DFT results

Calculations on monoclinic EuI2 (space group P2_1/c, #14) with r²SCAN+rVV10 yield an electron density of states mass of 0.87 m_e, an effective density of conduction states at 300 K of 2e+19 per cm³, a distance to the next conduction band of its spin of 0.02 eV, a distance to the conduction bottom of the other spin of 0.61 eV, a hole density of states mass of 33 m_e and an effective density of valence states at 300 K of 4.8e+21 per cm³.